1. ordered Hf0.75Ti0.25S2 in Cmmm, no. 65: PBEsol (remark: doubtful) mean density of states in a window of roughly ±0.4 eV centred on EF 0.387 states/eV per atom
2. GeSi2O6 in C2, +1.5% biaxial strain in the (100) plane: r²SCAN electron effective mass m* 0.53 m_e
3. ordered NaSbTe0.5Se1.5 in Pm, no. 6, under biaxial strain of -3% in the (001) plane, other dimensions fixed: PBEsol (remark: doubtful) mean high-frequency relative permittivity 13.67, long-wavelength refractive index n∞ averaged over polarisation directions 3.697
4. Y2Mg3Cd5 in Amm2: SCAN theoretical band gap Eg 0.0 eV